DFT results

Crystal & Space group & System & Functional & Cell volume per atom [Å³/atom] \\
\hline
MgAg2TeSe4 & Imma & Imma order with 62% unlike pairs & DFT (PBEsol) & 21.6 \\
Ga2In2As3Sb & P3m1 & - & PET-OMat-S (machine-learned potential) & 28.3 \\